Computed values

1. Al$_{4}$Zn$_{7}$Ag (P$\bar{3}$m1, trigonal): r2SCAN meta-GGA average QTAIM atomic volume of Ag 17.0 Å3, average QTAIM atomic volume of Zn 16.0 Å3, average QTAIM atomic volume of Al 13.3 Å3
2. AlHfNi$_{2}$ (P6$_{3}$/mmc, hexagonal): r2SCAN meta-GGA reflectivity (450 nm) 45 %, reflectivity (550 nm) 41 %, reflectivity (633 nm) 41 %, reflectivity (650 nm) 42 %
3. FeCuFrF$_{6}$ (P1, triclinic): r2SCAN+U average QTAIM atomic volume of Fr 40.8 Å3, average QTAIM atomic volume of Cu 8.7 Å3, average QTAIM atomic volume of Fe 7.2 Å3, average QTAIM atomic volume of F 14.3 Å3
4. filled skutterudite Fe$_{4}$LaP$_{12}$: r2SCAN meta-GGA La 5d orbital occupancy per atom 2.3, occupied La 5d band center relative to the Fermi level -4.47 eV, La 4f orbital occupancy per atom 0.3, occupied La 4f band center relative to the Fermi level -1.80 eV, Fe 3d orbital occupancy per atom 7.1, occupied Fe 3d band center relative to the Fermi level -1.29 eV
5. Ir$_{2}$RhFe (I4/mmm, tetragonal): r2SCAN meta-GGA μ_0M_s 0.75 T, spin polarisation P(E$_{F}$) -16 %
6. ordered MgIn$_{0.8}$Al$_{0.2}$ (P4/mmm, tetragonal): r2SCAN meta-GGA optical absorption per unit volume of a small spherical particle in water between 400 and 700 nm 6.1 μm²/μm³, optical absorption per unit volume of a small spherical particle in water between 700 and 1350 nm 1.1 μm²/μm³
7. C$_{10}$H$_{8}$CuN$_{2}$O$_{6}$V$_{2}$ (P$\bar{1}$, triclinic): HSE06 hybrid DFT largest absolute integrated magnetization in any Cu atomic sphere 0.74 μB
8. Ag$_{4}$Sc$_{3}$Si$_{4}$ (Immm, orthorhombic): r2SCAN meta-GGA electric field gradient (EFG) V$_{zz}$ at silver nuclei -3.75 ×10²¹ V/m², silver electric field gradient (EFG) asymmetry parameter 0.12
9. FeMo$_{2}$V$_{3}$ (P4/mmm, tetragonal): r2SCAN meta-GGA V 3d orbital occupancy per atom 3.9, occupied V 3d band center relative to the Fermi level -1.90 eV, Mo 4d orbital occupancy per atom 5.4, occupied Mo 4d band center relative to the Fermi level -2.33 eV, Fe 3d orbital occupancy per atom 6.7, occupied Fe 3d band center relative to the Fermi level -2.87 eV
10. ZnAu$_{8}$Sc$_{2}$ (Immm, orthorhombic): r2SCAN meta-GGA reflectivity (450 nm) 50 %, reflectivity (550 nm) 55 %, reflectivity (633 nm) 62 %, reflectivity (650 nm) 63 %
11. Nb$_{14}$Cu$_{3}$S$_{24}$ (P1, triclinic): r2SCAN meta-GGA net magnetic moment μ 0.00 Bohr magnetons per atom
12. In$_{2}$AuAgS$_{4}$ (I$\bar{4}$2m, tetragonal): r2SCAN+rVV10 E above hull 94 meV per atom, cohesive energy per atom 3.52 eV per atom, volumetric mass density 5.74 g/cc, formation enthalpy with spin-orbit coupling -0.443 eV per atom